First-principles data

[PET-OMAD-S (machine-learned potential)] HfTaW2Si2 (space group Fmm2), (110) surface, 6.5 Å film: surface energy = 2.6 J m⁻²
[BEEF-vdW] CoPdNi2 (space group P-6m2), (11-20) surface, 7.7 Å film (remark: doubtful: it includes the strain energy of another functional's geometry): surface energy = 1.8 J m⁻²
[r2SCAN] AgMoZr₆ (space group C2/m, No. 12), (100) face, 7.0 Å thick: surface energy = 1.7 J m⁻²
[SevenNet-0 (machine-learned potential)] Nb2V3Mo2 (space group R-3m), (10-11) surface, 7.5 Å film: surface energy = 3.1 J m⁻²